At the r2SCAN-D4//ωB97X-D3(BJ) level, gaseous SiF3(NHMe) (name: trifluoro(methylamino)silane) (remark: not checked against measurements; the ion is at best metastable; a dipole-bound anion wouldn't show in this basis) shows an adiabatic electron affinity of -0.64 eV.
At the HSE06 ΔSCF on r2SCAN geometries level, Hf on Ga's site in zinc-blende GaAs (F-43m) (charge +1, atom: Ga with 4 As at 2.44 to 2.48 Å, 4.1 Å from the defect) (remark: such values missed their lab check, which had only other elements; one k-point can split like atoms by about 0.3 eV) shows a core-level Ga 2p binding-energy shift (relative to the perfect crystal) of 0.28 eV.